Formula & Space group & Method & B$_{0}$ [GPa] & measured \\
\hline
Sr5Au2O8 & I4/mmm & r2SCAN+rVV10 & 106 & - \\
palmierite-type Sr$_{3}$V$_{2}$O$_{8}$ & - & r2SCAN & 91 & - \\
ScMn$_{2}$B$_{2}$ & I4/mmm & r2SCAN & 144 & - \\
Li$_{5}$ScO$_{4}$ & Pbca & r2SCAN & 70 & - \\
Cu2HfIn & Fm-3m & r2SCAN & 136 & - \\
Zr$_{3}$Fe$_{4}$Si$_{4}$ & Immm & r2SCAN & 152 & - \\
Bi$_{2}$Sn$_{2}$Se$_{5}$ & P-3m1 & r2SCAN+rVV10 & 39 & - \\
Gd$_{3}$YO$_{6}$ & Ia-3 & r2SCAN & 143 & - \\
CeNiO₆Te & P4₂nm, #102 & r2SCAN+U & 155 & - \\
Sr$_{2}$NbN$_{3}$ & C2/c & r2SCAN & 78 & - \\
BaHgSe$_{2}$ & Pmc2$_{1}$ & r2SCAN+rVV10 & 37 & - \\
BaCu$_{2}$SnSe$_{4}$ & Ama2 & r2SCAN & 41 & - \\
BaHf$_{4}$Se$_{8}$ & R-3m & r2SCAN & 36 & - \\
Bi$_{24}$V$_{2}$O$_{41}$ & P222 & r2SCAN & 56 & - \\
CoIr$_{4}$ & R-3m & r2SCAN & 337 & - \\
Bi2AlS4Br & C2/m & r2SCAN+D4 & 35 & - \\
YMgCo$_{2}$Ni$_{2}$ & Imm2 & r2SCAN & 122 & - \\
wurtzite-stannite Cu$_{2}$MgSiSe$_{4}$ & - & r2SCAN+rVV10 & 68 & - \\
V(SH)S & P2$_{1}$/m & r2SCAN & 32 & - \\
Tl$_{2}$SrO$_{4}$ & Pnma & r2SCAN & 117 & - \\
Sc3MgN & Pm-3m & r2SCAN & 96 & - \\
HfIrCu & Imma & r2SCAN & 215 & - \\
Cr$_{3}$B$_{4}$ & Immm & r2SCAN & 215 & - \\
Sc$_{16}$MnAl$_{47}$ & I4/mmm & PBEsol & 91 & - \\
Hf2PbB & P63/mmc & r2SCAN & 113 & - \\
ordered Cd$_{0.5}$Zn$_{0.5}$S & I-42d & r2SCAN & 69 & - \\
dimorphite (As$_{4}$S$_{3}$) & - & r2SCAN+rVV10 & 12 & bulk modulus = 17 GPa (β, 298 K, isothermal) \\
BiRhTe & P2$_{1}$3 & r2SCAN+rVV10 & 108 & - \\
GeSiO4 & I-4 & r2SCAN & 28 & - \\
Zr$_{3}$WN$_{6}$ & Ibca & r2SCAN & 235 & - \\
sodium scandium telluride NaSc₃Te₄ & I4/mmm, #139 & r2SCAN+rVV10 & 58 & - \\
sinhalite (MgAlBO$_{4}$) & - & r2SCAN & 180 & - \\